When Mg2TlGa in F-43m is calculated with GGA-PBEsol (remark: doubtful), the mean Fermi velocity is 9.931 10⁵ m/s.
We ran optB86b-vdW on tetragonal ZnSnS2 in P4mm, #99 and found that its mean Fermi velocity is 4.185 10⁵ m/s.